Mg₂Zn₂Te₃Se (R3m, rhombohedral)
functional: r2SCAN+SOC
remark: doubtful: it includes the strain energy of another functional's geometry
energy of mixing from MgZnSe2 and MgZnTe2 in the R3m structure: 46.55 meV/atom